DFT results

Compound; Symmetry; Functional; Remark; Hole effective mass m_h* harmonically averaged over directions [m₀]
Bi2Rb2O5; #1; AM05; doubtful: the cells may differ in a second way, such as a distortion that only some of them made, so their differences needn't come from the stated change; 3.849
MoWSSe3; #10; r2SCAN+D3(BJ); -; 0.891